Computed values

Compound	Symmetry	Method	Result
In3(BF4)2	R-3m, No. 166	r2SCAN	EFG tensor eigenvalue V_zz for B 0.00 ×10²¹ V/m²
FeCo3	Pm-3m, No. 221	r2SCAN	interband part of Im ε(ω) at a photon energy of 3 eV 14; interband part of Im ε(ω) at a photon energy of 5 eV 4.6